First-principles data

Q: What does HSE03 give for the (10-10) surface plane of NbNi2 (P6_3/mmc) (4.1 Å thick)?
A: The computed bandgap is 0.00 eV.

Q: What does MS-PBEl give for the (11-20) surface plane of Al2Si2Yb (P-3m1) (12.4 Å thick) (remark: 4f levels left out)?
A: The computed bandgap is 0.00 eV.

Q: What does HSE06 hybrid DFT give for Ca2GeIn2Sr (Cmcm)?
A: The computed bandgap is 0.00 eV.

Task: estimate the HSE06 hybrid DFT result for NiRh3 (Pm-3m).
Answer: computed bandgap 0.00 eV

Task: estimate the HSE06 hybrid DFT result for the (110) surface plane of cesium lead iodide (CsPbI3) (Cmcm) (9.0 Å thick).
Answer: computed bandgap 3.25 eV

Q: What does DD-PBE0 give for RbS2Te (P1)?
A: The computed bandgap is 2.05 eV.

Q: What does mBEEF give for the (10-10) surface of NiAs-type BaO (P63/mmc) (9.7 Å film)?
A: The computed bandgap is 1.09 eV.
Experimentally, bulk BaO (phase not stated) has a band gap of 3.8 eV (123 to 303 K).

Q: What does GW (G0W0@r2SCAN) give for a nanosheet of Ga4S2SeTe (Pm) (1 monolayer)?
A: The computed bandgap is 3.09 eV.

Task: estimate the r2SCAN+SOC result for the (001) surface plane of RhTi3 (Cmcm) (17.5 Å thick).
Answer: computed bandgap 0.00 eV

Task: estimate the r2SCAN+D3(BJ)-ATM result for a sheet of MgMoF6 (C2/m) (1 layer).
Answer: computed bandgap 0.55 eV

Task: estimate the HSE06 hybrid DFT result for gallium niobate (GaNbO4) (Pnc2).
Answer: computed bandgap 4.80 eV

Task: estimate the HISS result for Cd2S2SeSn (P3m1).
Answer: computed bandgap 0.65 eV